First-principles data

Within rVV10, WMoTe4 (space group Pmmn) (+0.75% uniaxial strain along [001]) is found to have a d_max from Mo to its first coordination shell of 2.774 angstrom and a mean transverse normal strain of -0.165 %.

Mo3ReS8 (space group Pmm2) (-3% uniaxial strain along [100]) was studied in PBE+D3(BJ), where its d_max from Mo to its first coordination shell equals 2.451 angstrom and its mean transverse normal strain equals 0.671 %.

Within DFT-PBE, Zr2Mo2InTe8 (space group Imm2) is found to have a d_max from Mo to its first coordination shell of 3.289 angstrom.

W2MoSi6 (space group C222) (+2.4% biaxial strain in the (100) plane) was studied in DFT-PBE, where its d_max from Mo to its first coordination shell equals 2.766 angstrom and its ε_zz (z normal to the (100) plane) equals -1.140 %.